Formula	Symmetry	Case	Theory	Remark	Result
chalcopyrite InAlAs2	-	hole-type charge carriers	r²SCAN + spin-orbit coupling	-	Seebeck coefficient S at T = 900 K and doping concentration 1e+18 cm⁻³ 663 μV K⁻¹; Seebeck coefficient S at T = 900 K and doping concentration 1e+19 cm⁻³ 466 μV K⁻¹; Seebeck coefficient S at T = 900 K and doping concentration 1e+20 cm⁻³ 276 μV K⁻¹; Seebeck coefficient S at T = 900 K and doping concentration 1e+21 cm⁻³ 126 μV K⁻¹
Sr3Ga2P4	C2/c	electron carriers	HSE06 + spin-orbit coupling	-	Seebeck coefficient S at T = 900 K and doping concentration 1e+18 cm⁻³ -712 μV K⁻¹; Seebeck coefficient S at T = 900 K and doping concentration 1e+19 cm⁻³ -515 μV K⁻¹; Seebeck coefficient S at T = 900 K and doping concentration 1e+20 cm⁻³ -322 μV K⁻¹; Seebeck coefficient S at T = 900 K and doping concentration 1e+21 cm⁻³ -150 μV K⁻¹
Ag2GeO3	P2_12_12_1	electron carriers	r²SCAN + spin-orbit coupling	The undoped crystal's own electrons and holes change the coefficient by 10 μV/K or more up to 10¹⁸ per cm³ at 600 K and up to 10¹⁹ at 900 K, and the second set's often at heavier doping and lower temperature too. Those values hang on the gap, and on giving electrons and holes the same relaxation time. r2SCAN usually makes a gap too narrow. HSE06 gives these bands a gap of 1.29 eV	Seebeck coefficient S at T = 900 K and doping concentration 1e+18 cm⁻³ -245 μV K⁻¹; Seebeck coefficient S at T = 900 K and doping concentration 1e+19 cm⁻³ -250 μV K⁻¹; Seebeck coefficient S at T = 900 K and doping concentration 1e+20 cm⁻³ -160 μV K⁻¹
Sn2Ta2O7	Fd-3m	holes	r²SCAN + spin-orbit coupling	The undoped crystal's own electrons and holes change the coefficient by 10 μV/K or more up to 10¹⁸ per cm³ at 900 K, and the second set's often at heavier doping and lower temperature too. Those values hang on the gap, and on giving electrons and holes the same relaxation time. r2SCAN usually makes a gap too narrow. HSE06 gives these bands a gap of 2.27 eV; The holes are so heavy that they may hop rather than move in bands, which the calculation assumes	Seebeck coefficient S at T = 900 K and doping concentration 1e+18 cm⁻³ 745 μV K⁻¹; Seebeck coefficient S at T = 900 K and doping concentration 1e+19 cm⁻³ 631 μV K⁻¹; Seebeck coefficient S at T = 900 K and doping concentration 1e+20 cm⁻³ 433 μV K⁻¹; Seebeck coefficient S at T = 900 K and doping concentration 1e+21 cm⁻³ 230 μV K⁻¹
Y4Te2SeS4	C2/m	electron carriers	r²SCAN + spin-orbit coupling	-	Seebeck coefficient S at T = 900 K and doping concentration 1e+18 cm⁻³ -729 μV K⁻¹; Seebeck coefficient S at T = 900 K and doping concentration 1e+19 cm⁻³ -531 μV K⁻¹; Seebeck coefficient S at T = 900 K and doping concentration 1e+20 cm⁻³ -332 μV K⁻¹; Seebeck coefficient S at T = 900 K and doping concentration 1e+21 cm⁻³ -130 μV K⁻¹
Sr4P2Te	Fd-3m	hole-type charge carriers	r²SCAN + spin-orbit coupling	-	Seebeck coefficient S at T = 900 K and doping concentration 1e+18 cm⁻³ 806 μV K⁻¹; Seebeck coefficient S at T = 900 K and doping concentration 1e+19 cm⁻³ 609 μV K⁻¹; Seebeck coefficient S at T = 900 K and doping concentration 1e+20 cm⁻³ 410 μV K⁻¹; Seebeck coefficient S at T = 900 K and doping concentration 1e+21 cm⁻³ 213 μV K⁻¹
Sb(SeO3)F	P2_1/m	electron carriers	HSE06 + spin-orbit coupling	-	Seebeck coefficient S at T = 900 K and doping concentration 1e+18 cm⁻³ -779 μV K⁻¹; Seebeck coefficient S at T = 900 K and doping concentration 1e+19 cm⁻³ -581 μV K⁻¹; Seebeck coefficient S at T = 900 K and doping concentration 1e+20 cm⁻³ -383 μV K⁻¹; Seebeck coefficient S at T = 900 K and doping concentration 1e+21 cm⁻³ -187 μV K⁻¹
Cu2CdGeTe2Se2	C2	hole-type charge carriers	HSE06 + spin-orbit coupling	-	Seebeck coefficient S at T = 900 K and doping concentration 1e+18 cm⁻³ 347 μV K⁻¹; Seebeck coefficient S at T = 900 K and doping concentration 1e+19 cm⁻³ 419 μV K⁻¹; Seebeck coefficient S at T = 900 K and doping concentration 1e+20 cm⁻³ 241 μV K⁻¹; Seebeck coefficient S at T = 900 K and doping concentration 1e+21 cm⁻³ 111 μV K⁻¹
BaBi2Se4	Cmcm	holes	HSE06 + spin-orbit coupling	-	Seebeck coefficient S at T = 900 K and doping concentration 1e+18 cm⁻³ -131 μV K⁻¹; Seebeck coefficient S at T = 900 K and doping concentration 1e+19 cm⁻³ 110 μV K⁻¹; Seebeck coefficient S at T = 900 K and doping concentration 1e+20 cm⁻³ 317 μV K⁻¹; Seebeck coefficient S at T = 900 K and doping concentration 1e+21 cm⁻³ 142 μV K⁻¹
Ag2HgGeTe2Se2	C2	hole-type charge carriers	HSE06 + spin-orbit coupling	-	Seebeck coefficient S at T = 900 K and doping concentration 1e+18 cm⁻³ -64 μV K⁻¹; Seebeck coefficient S at T = 900 K and doping concentration 1e+19 cm⁻³ 388 μV K⁻¹; Seebeck coefficient S at T = 900 K and doping concentration 1e+20 cm⁻³ 260 μV K⁻¹; Seebeck coefficient S at T = 900 K and doping concentration 1e+21 cm⁻³ 123 μV K⁻¹
antifluorite Mg2C	-	electron carriers	HSE06 + spin-orbit coupling	-	Seebeck coefficient S at T = 900 K and doping concentration 1e+18 cm⁻³ -566 μV K⁻¹; Seebeck coefficient S at T = 900 K and doping concentration 1e+19 cm⁻³ -369 μV K⁻¹; Seebeck coefficient S at T = 900 K and doping concentration 1e+20 cm⁻³ -183 μV K⁻¹
Pb7SnTe8	Fm-3m	electron carriers	r²SCAN + spin-orbit coupling	The undoped crystal's own electrons and holes change the coefficient by 10 μV/K or more up to 10¹⁸ per cm³ at 300 K, up to 10¹⁹ at 600 K and up to 10¹⁹ at 900 K, and the second set's often at heavier doping and lower temperature too. Those values hang on the overlap, and on giving electrons and holes the same relaxation time. r2SCAN can close a real gap. HSE06 gives these bands no gap	Seebeck coefficient S at T = 900 K and doping concentration 1e+18 cm⁻³ -38 μV K⁻¹; Seebeck coefficient S at T = 900 K and doping concentration 1e+19 cm⁻³ -75 μV K⁻¹; Seebeck coefficient S at T = 900 K and doping concentration 1e+20 cm⁻³ -128 μV K⁻¹
AsO2	Pnma	electron carriers	HSE06 + spin-orbit coupling	-	Seebeck coefficient S at T = 900 K and doping concentration 1e+18 cm⁻³ -720 μV K⁻¹; Seebeck coefficient S at T = 900 K and doping concentration 1e+19 cm⁻³ -521 μV K⁻¹; Seebeck coefficient S at T = 900 K and doping concentration 1e+20 cm⁻³ -325 μV K⁻¹; Seebeck coefficient S at T = 900 K and doping concentration 1e+21 cm⁻³ -144 μV K⁻¹
cubic Na3Sb	-	hole-type charge carriers	r²SCAN + spin-orbit coupling	The undoped crystal's own electrons and holes change the coefficient by 10 μV/K or more up to 10¹⁸ per cm³ at 900 K, and the second set's often at heavier doping and lower temperature too. Those values hang on the gap, and on giving electrons and holes the same relaxation time. r2SCAN usually makes a gap too narrow. HSE06 gives these bands a gap of 0.96 eV	Seebeck coefficient S at T = 900 K and doping concentration 1e+18 cm⁻³ 532 μV K⁻¹; Seebeck coefficient S at T = 900 K and doping concentration 1e+19 cm⁻³ 532 μV K⁻¹; Seebeck coefficient S at T = 900 K and doping concentration 1e+20 cm⁻³ 339 μV K⁻¹; Seebeck coefficient S at T = 900 K and doping concentration 1e+21 cm⁻³ 164 μV K⁻¹
AgGaAl4S8	P-42m	hole-type charge carriers	r²SCAN + spin-orbit coupling	-	Seebeck coefficient S at T = 900 K and doping concentration 1e+18 cm⁻³ 753 μV K⁻¹; Seebeck coefficient S at T = 900 K and doping concentration 1e+19 cm⁻³ 554 μV K⁻¹; Seebeck coefficient S at T = 900 K and doping concentration 1e+20 cm⁻³ 356 μV K⁻¹; Seebeck coefficient S at T = 900 K and doping concentration 1e+21 cm⁻³ 159 μV K⁻¹
beta-GaSe	-	electron carriers	HSE06 + spin-orbit coupling	-	Seebeck coefficient S at T = 900 K and doping concentration 1e+18 cm⁻³ -695 μV K⁻¹; Seebeck coefficient S at T = 900 K and doping concentration 1e+19 cm⁻³ -497 μV K⁻¹; Seebeck coefficient S at T = 900 K and doping concentration 1e+20 cm⁻³ -302 μV K⁻¹